Compound; Symmetry; Case; Theory; Result
Zr4NiCu; I422; (100) surface, 6.5 Å film; DFT-HSE06; density of states within about 0.2 eV of the Fermi level 0.899 states/eV per atom
Al1 Ba1 Mg1 Pd1; R3m; (11-20) facet, 6.7-Å-thick slab; HSE12s; density of states within about 0.2 eV of the Fermi level 0.735 states/eV per atom
Al1 Ca2 Si1; Amm2; (010) facet, 19.9-Å-thick slab; r2SCAN+D3(BJ)-ATM; density of states within about 0.2 eV of the Fermi level 0.367 states/eV per atom
Y6RuSb2; P-62m; (10-10) surface, 14.1 Å film; HSE12s; density of states within about 0.2 eV of the Fermi level 0.732 states/eV per atom
NiSi; Pmmn; (100) surface, 4.4 Å film; DFT-PBEsol; density of states within about 0.2 eV of the Fermi level 0.332 states/eV per atom
Al2 Ir1 La1; Cmcm; (110) facet, 7.8-Å-thick slab; DFT-PBEsol; density of states within about 0.2 eV of the Fermi level 0.743 states/eV per atom
Ag1 Cu2 Ni1; R3m; (11-20) facet, 3.9-Å-thick slab; DFT-r2SCAN; "density of states within about 0.2 eV of the Fermi level 0.464 states/eV per atom; largest spin moment on one atom 0.743 μB"
Ti5 Zr1; P-62m; (10-10) facet, 4.4-Å-thick slab; BEEF-vdW; density of states within about 0.2 eV of the Fermi level 2.022 states/eV per atom